When Al5InN6 (P31m) is calculated with PBEsol+D3(BJ), the volume is 11 Å³ per atom. When Li2NbSe2 (P-4m2) (+2.4% biaxial strain in the (001) plane) is calculated with PBEsol, the density of states within about 0.2 eV of the Fermi level is 0.776 states/eV per atom, the energy relative to the unstrained cell is 3.860 meV/atom and the mean in-plane stress, positive in tension is 1.407 GPa.